According to transition-state theory on optB88-vdW//r2SCAN+rVV10 (no better than guessing on published processes), the initial uptake of HfCl4 with no inhibitor on bare β-Mo2N(001) versus amorphous SiO2 with 4.1 OH per nm² (precursor at 10 Pa) (remark: r2SCAN+rVV10 missed its lab check on sticking probabilities; first steps on ideal surfaces, not a film's selectivity; one patch of a glass that a learned potential made; the slab has a lower form; this approach missed its lab check on selectivity; uptake on Mo2N(001) may be too high) has a decimal log of the ratio of uptake rates on Mo$_{2}$N(001) and on SiO$_{2}$ at 150 °C of 0.0, a decimal log of the ratio of uptake rates on Mo$_{2}$N(001) and on SiO$_{2}$ at 250 °C of 0.0 and a decimal log of the ratio of uptake rates on Mo$_{2}$N(001) and on SiO$_{2}$ at 350 °C of 0.1.